Computed values

## [Cu(CH4N2O)(H2O)5]²⁺ in aqueous solution, octahedral, doublet, ligand bound by 1 carbonyl O; ligand, in any protonation state: urea
B3LYP-D4/C-PCM with no outer waters results
bond length from Cu to the ligand's carbonyl O: 1.952 Å
shortest bond length from Cu to water: 2.023 Å
longest bond length from Cu to water: 2.369 Å